Computed values

[PBEsol] Al₅Ga (space group P-6m2), Sn_Ga center, 1 in every 4 substituted: N(E) within ~0.4 eV of E_F = 0.411 states/eV per atom
[HSE06] Rh₂ScZr (space group P4/mmm), Hf_Sc center, 1 in every 8 substituted: N(E) within ~0.4 eV of E_F = 0.577 states/eV per atom
[r²SCAN+D3(BJ)-ATM] AuCuSn (space group I4/mmm): N(E) within ~0.4 eV of E_F = 0.281 states/eV per atom
[r²SCAN+SOC] MgIn5Se8 (space group I-4m2), neutral N interstitial, 28-atom cell: N(E) within ~0.4 eV of E_F = 0.135 states/eV per atom
[HSE06] Al₃Nb₂Rh (space group P6₃/mmc): N(E) within ~0.4 eV of E_F = 0.462 states/eV per atom
[r2SCAN] Co₃MnSe₄ (space group P-43m), Cr_Mn center, 1 in every 4 substituted (remark: doubtful): N(E) within ~0.4 eV of E_F = 0.578 states/eV per atom, spin polarization ratio near the Fermi energy = 12.46 %, total spin magnetic moment of the cell = 6.975 μ_B, max. atomic spin moment m_s = 2.723 μ_B
[r2SCAN] Ge₃Ti₅ (space group P6₃/mcm), Nb_Ti center (8-fold site), 1 in every 20 substituted: N(E) within ~0.4 eV of E_F = 0.668 states/eV per atom
[r2SCAN] Mg₂Pd₉Ta (space group P4/mmm), Cd_Mg center, 1 in every 8 substituted: N(E) within ~0.4 eV of E_F = 0.651 states/eV per atom
[r²SCAN+SOC] Al₄Au₃MgSr₂ (space group P-4m2): N(E) within ~0.4 eV of E_F = 0.466 states/eV per atom
[HSE06] Ba5Al5P (space group P-6m2), Y substituting for Ba (9-fold site), 1 in 15: N(E) within ~0.4 eV of E_F = 0.308 states/eV per atom
[rev-vdW-DF2] Ba₂CuO₃ (space group Immm), Nb_Cu center, 1 in every 5 substituted: N(E) within ~0.4 eV of E_F = 0.165 states/eV per atom
[PBEsol] Mo3Al2C (space group P4132), Zr substituting for Mo, 1 in 12: N(E) within ~0.4 eV of E_F = 0.595 states/eV per atom